Computed values

When Na2MnIr2S6 [C2/m] is calculated with HSE06 hybrid DFT, the theoretical band gap is 1.0 eV.
When KCu3S2 [C2/m] is calculated with r2SCAN meta-GGA, the bulk over shear modulus is 2.32, the longitudinal sound speed is 4.15 km/s, the transverse sound speed is 2.17 km/s, the mean sound speed is 2.43 km/s, the Debye temperature is 277 K and the minimum lattice thermal conductivity is 0.69 W/(m K).